First-principles data

We ran DFT-PBE on SrReSbBi in I4/mmm and found that its near-Fermi-level density of states (DOS, window half-width ≈ 0.2 eV) is 0.671 states/eV per atom.

When GaAlAsSb in P3m1 (shear strain of +5.4% between the [1$\bar{1}$00] and [0001] directions) is calculated with LAK, the E$_{strain}$ is 7.862 meV atom⁻¹ and the τ$_{shear}$ is 1.662 GPa.

When a sheet of Hf2ZrS6 (-2% biaxial strain in its plane) is calculated with PET-OMat-S (machine-learned potential), the E$_{strain}$ is 9.492 meV atom⁻¹ and the avg. in-plane σ$_{2D}$ (tension > 0) is -2.042 N/m.

When InGa$_3$Al$_2$N$_6$ in R3 (+3% biaxial strain in (0001), no Poisson relaxation) is calculated with PET-OMAD-S (machine-learned potential), the E$_{strain}$ is 26.67 meV atom⁻¹ and the average in-plane stress (tensile positive) is 11.43 GPa.